With DFT (r2SCAN), we obtain for a Zn atom (bonded to 4 O; 3.42 Å from the defect) at interstitial H (charge -1; as H on metal; nearest metals Zn at 1.7 Å, In at 1.9 Å, In at 2.8 Å, Zn at 2.8 Å and Zn at 2.9 Å) in amorphous ternary oxide containing indium and zinc in a mole ratio of 1 to 5 (remark: such values missed their lab check; a learned potential made the glass; usually not the lowest form at this charge) a ⁶⁷Zn quadrupole coupling constant (C_Q) of -25.3 MHz and a ηQ of 0.68.

Calculations on the recoil ejection of Si from the surface of amorphous SiO2 with 4.1 Si-CH3 per nm² (kick along the outward normal to the Si atom, which has 4 Si-O bonds to the surface and lies 5.60 Å below the highest atom, 1.45 nm² cell at 0 K, one trajectory after a recoil of 28.22 eV) with r²SCAN molecular dynamics (remark: a learned potential made the glass) yield a local magnetic moment in the atomic spheres of the Si at 3.97 fs of 0.00 Bohr magnetons, a local magnetic moment in the atomic spheres of the Si at 8.38 fs of 0.18 Bohr magnetons, a local magnetic moment in the atomic spheres of the Si at 12.32 fs of 0.27 Bohr magnetons, a local magnetic moment in the atomic spheres of the Si at 17.44 fs of 0.05 Bohr magnetons, a local magnetic moment in the atomic spheres of the Si at 23.29 fs of 0.01 Bohr magnetons and a local magnetic moment in the atomic spheres of the Si at 30.13 fs of 0.00 Bohr magnetons.

With RPBE ΔSCF on r²SCAN+rVV10 geometries, we obtain for an N atom (bonded to 2 C and Hf, and to Ru of the surface; one of 3 alike) of intact adsorbed Hf(NEt2)4 on bare Ru(0001) (coverage 0.63 per nm²) (remark: its lab check passed, but had no case like this) a binding energy of the N 1s photoemission line (zero at the Fermi level, calibrated using one measured line) of 398.53 eV.

Calculations on the reaction Ga(CH3)3(g) → Ga(CH3)2* + CH3* (dissociative adsorption; Ga(CH3)2 goes to the N atom and CH3 to the Ga atom) at two bonded surface atoms (bare Ga and bare N) on clean (101̄0) surface of GaN strained in-plane by +1.5% (1.35 nm² cell) with RPBE//r²SCAN+rVV10 (remark: not checked against measurements) yield an adsorption energy before reaction, E(adsorbed) − E(separated) of -0.13 eV and a product energy referenced to the separated reactants of -1.18 eV.

With r²SCAN on r²SCAN+rVV10 geometries, we obtain for one Ar atom in amorphous Zr₂Al₂O₇ network (at one cell's lowest site, centred 2.15 Å from the nearest atom of the undisturbed glass, closest contact Ar to O 2.60 Å) (remark: not checked against measurements; a learned potential made the glass) an E_sol (vs. free gas, < 0 if bound) of 1.56 eV.

With optB88-vdW//rev-vdW-DF2, we obtain for the reaction NiCp(NO)* → Ni(cyclo[CCHCHCHCH])(NO)* + H* on Ni/Si-terminated NiSi(111) precovered with 2.6 N(CH3)2 per nm² (1.16 nm² cell) (remark: the same calculation in rev-vdW-DF2 missed its lab check on clean surfaces' barriers; the layer rearranges into a higher form than its reference, and a lower one may exist; an adsorbed state may be short-lived; a lower path may have been missed) an Ea from the adsorbed reactant of 1.74 eV.

With r²SCAN+rVV10, we obtain for interstitial Na in Al2SbAs (space group P-4m2) (an ordered alloy) a net atomic charge of Na from Bader analysis, defect charge state +1 of 0.79 e.

Calculations on CH₃C(O)CHC(CH₂)O on Al/Ru-terminated RuAl(110) with optB88-vdW//rev-vdW-DF2 (remark: the same calculation in rev-vdW-DF2 missed its lab check) yield a ΔEf (vs. CH₄(g), H₂O(g), H₂(g)) of 3.76 eV.